First-principles data

scission of surface-bound Al(CH₃)₃ into surface-bound Al(CH₃)₂ and CH₃ on Cu(111) was studied in RPBE//rev-vdW-DF2 (remark: this method puts whole depositions too far uphill), where its energy change of the surface reaction, each species adsorbed on its own equals 0.05 eV.
Within rev-vdW-DF2//r2SCAN+rVV10, the reaction Hf(OtBu)4 → Hf(OtBu)3* + OtBu* (Hf(OtBu)4 = tetrakis(tert-butoxo)hafnium) on amorphous Al₂O₃ surface bearing 7.2 OH groups per nm² (2.22 nm² cell) (remark: not checked against measurements; one patch of a glass that a learned potential made; other bonds change too; the slab has a lower form) is found to have an annealed-surface reaction energy, separated reactants to adsorbed products of -1.59 eV.